When Ti2MoHf2S5Se5 (No. 8) is calculated with r2SCAN+rVV10, the formation energy is -1.36 eV/atom.
When the (1 0 0) surface of BiIn3Ba (No. 107) (4.9 Å slab) is calculated with DFT-PBEsol (remark: doubtful: the cells may differ in a second way, such as a distortion that only some of them made, so their differences needn't come from the stated change), the density of states within about 0.2 eV of the Fermi level is 0.431 states/eV per atom.